a-Ba0.8Si0.2O1.2/GaN insulator-semiconductor interface | r2SCAN with hybrid band edges (remark: a learned potential made the glass) | hole barrier 0.276 eV
crystalline NbW/a-Al2O3 interface, with 4.5 interfacial O atoms per nm² | r2SCAN with HSE06 band edges (remark: a learned potential made the glass; doubtful) | hole barrier 3.979 eV
Co3Cr/a-HfO2 interface | r2SCAN with HSE06 band edges (remark: a learned potential made the glass; doubtful) | hole barrier 3.573 eV
SbTi on amorphous Al2O3 | r2SCAN with HSE06 band edges (remark: a learned potential made the glass; doubtful) | hole barrier 4.16 eV
a-Mg2Pr2O5/GaN insulator-semiconductor interface | r2SCAN with hybrid band edges (remark: a learned potential made the glass; 4f levels left out) | hole barrier 0.794 eV
P4/mmm FePd(100) on R-3m Bi2Se3(0001) | r2SCAN+rVV10 with HSE06 band edges (remark: this method failed a lab check: a barrier's change between two metals on one substrate) | hole barrier 0.60 eV
crystalline PdV on amorphous Al2O3 with 4.5 O/nm² between them | r2SCAN with HSE06 band edges (remark: a learned potential made the glass; doubtful) | hole barrier 3.454 eV
a-B0.8Ti0.2O1.6/GaN insulator-semiconductor interface | r2SCAN with hybrid band edges (remark: a learned potential made the glass) | hole barrier 1.834 eV
a-Ba2Ta2O7/GaN insulator-semiconductor interface | r2SCAN with hybrid band edges (remark: a learned potential made the glass) | hole barrier 1.166 eV
largely disordered AlIr/a-Al2O3 interface, with 7 interfacial O atoms per nm² | r2SCAN with HSE06 band edges (remark: a learned potential made the glass; doubtful) | hole barrier 3.549 eV
Cd3Co/a-HfO2 interface | r2SCAN with HSE06 band edges (remark: a learned potential made the glass; doubtful) | hole barrier 3.965 eV
a-Al0.6P0.4O1.9/GaN insulator-semiconductor interface | r2SCAN with hybrid band edges (remark: a learned potential made the glass) | hole barrier 1.639 eV